MoPt₂Ta (P4/mmm) | r2SCAN | intraband plasma frequency: 5.37 eV | Fermi-surface rms average of vF: 4.34 ×10⁵ m/s | λ × ρ0: 8.75 ×10⁻¹⁶ Ω m² | lowest free-carrier plasma energy: 4.90 eV | maximum plasma frequency: 5.59 eV | product of resistivity and electron mean free path along the most favourable axis: 8.19 ×10⁻¹⁶ Ω m²
GeLaPt₃ (P4mm) | r2SCAN | 5d-projected electron count per La site in the occupied bands: 2.0 | band center ε_5d − EF of occupied La states: -3.36 eV | 4f-projected electron count per La site in the occupied bands: 0.2 | band center ε_4f − EF of occupied La states: -2.48 eV | 5d-projected electron count per Pt site in the occupied bands: 9.0 | band center ε_5d − EF of occupied Pt states: -3.60 eV
BiS₂Sc (P1) | r²SCAN+rVV10 | shear modulus: 18.1 GPa | Young's modulus (Y): 48.0 GPa | Poisson's ratio: 0.33 | density: 5.26 g/cm³ | bulk modulus (K): 45.8 GPa | AU: 5.8
MgPdCuSi (F-43m) | r2SCAN | formation energy from the elements: -0.3 eV/atom
Br₂CeCl₆Tl₃ (P2/m) | r²SCAN+rVV10 | 6s-projected electron count per Tl site in the occupied bands: 1.8 | DOS-weighted average of E − E_VBM over occupied Tl 6s states: -3.66 eV | 6p-projected electron count per Tl site in the occupied bands: 0.9 | 5d-projected electron count per Ce site in the occupied bands: 1.9 | 4f-projected electron count per Ce site in the occupied bands: 1.0 | DOS-weighted average of E − E_VBM over occupied Ce 4f states: -1.96 eV
Au₄Ca₃La₃ (Amm2) | r2SCAN | C11: 68.4 GPa | C12: 49.6 GPa | C13: 40.7 GPa | C22: 71.0 GPa | C23: 40.1 GPa | C33: 67.4 GPa
O₆Pd₂Te (P4₂/mnm) | r2SCAN | dNN(Te–O): 1.99 angstrom | dNN(Pd–O): 2.03 angstrom
AuBa₃Sr (Cm) | r2SCAN | shear modulus: 6.7 GPa | Young's modulus (Y): 17.0 GPa | Poisson's ratio: 0.27 | density: 4.53 g/cm³ | bulk modulus (K): 12.0 GPa | AU: 0.42
C13H17ClN2O (P-1) | HSE06 | calculated Eg (direct): 4.86 eV | calculated band-gap energy (incl. SOC): 4.86 eV
V3P (P42/n) | r2SCAN | nearest-neighbour spacing d(V–V): 2.30 angstrom | dNN(V–P): 2.35 angstrom
Cu₂PS₄ (I4̄2m) | r2SCAN | average volume per atom: 19 Å³ per atom
Hf2TiNiCu2Al3 (Amm2) | r2SCAN (remark: metallic, and in good metals electrons carry most of the heat) | bulk modulus divided by modulus of rigidity: 1.79 | longitudinal sound velocity vL: 5.61 km/s | transverse elastic wave velocity vt: 3.17 km/s | mean acoustic wave velocity: 3.53 km/s | Debye temperature: 422 K | theoretical minimum κL: 1.1 W m-1 K-1